Simulation summary

## GaCu2Mn in Fm-3m
r2SCAN results
density of states within about 0.2 eV of the Fermi energy: 0.291 states/eV per atom
⟨vF⟩: 8.558 10⁵ m/s
DOS spin polarization near EF: -6.25 %
maximum spin magnetic moment on a single atom: 3.811 Bohr magnetons

## CuY2Te in Cmcm
LDA results
density of states within about 0.2 eV of the Fermi energy: 0.664 states/eV per atom

## In2Hf, (010) film, thickness: approx. 14 Å
HSE06 results
density of states within about 0.2 eV of the Fermi energy: 0.287 states/eV per atom

## Cu2Ag7 in P-1, (100)-oriented surface, 9.6 Å thick
PBEsol results
remark: doubtful: a label or description may not fit the structure that was computed
density of states within about 0.2 eV of the Fermi energy: 0.348 states/eV per atom

## In2IrLa in Cmcm, (001)-oriented surface, 4.1 Å thick
r2SCAN results
density of states within about 0.2 eV of the Fermi energy: 1.310 states/eV per atom

## Y3Ge2Si2 in C2/m, (001)-oriented surface, 20.0 Å thick
r²SCAN+SOC results
density of states within about 0.2 eV of the Fermi energy: 0.418 states/eV per atom

## NiIr2 in Immm, (001)-oriented surface, 11.7 Å thick
LDA (VWN) results
density of states within about 0.2 eV of the Fermi energy: 1.499 states/eV per atom

## Ru2LaSi2N in I4/mmm, (100)-oriented surface, 4.1 Å thick
HSE06 results
remark: doubtful
density of states within about 0.2 eV of the Fermi energy: 0.201 states/eV per atom

## Pt2Cu13 in P-1, (100) surface, 10.6 Å film
PBEsol results
density of states within about 0.2 eV of the Fermi energy: 0.367 states/eV per atom

## Pt, (111) film, about 9 Å thick, with Ni for the outermost Pt
PBEsol results
density of states within about 0.2 eV of the Fermi energy: 1.836 states/eV per atom
DOS spin polarization near EF: -69.21 %
maximum spin magnetic moment on a single atom: 0.894 Bohr magnetons

## HfPd4In3 in I4/mmm
LDA results
density of states within about 0.2 eV of the Fermi energy: 0.265 states/eV per atom

## RhRu5, (100) film, ~12 Å thick ({10-11} of the parent hexagonal lattice), outermost Ru replaced by Ni
r2SCAN results
density of states within about 0.2 eV of the Fermi energy: 1.142 states/eV per atom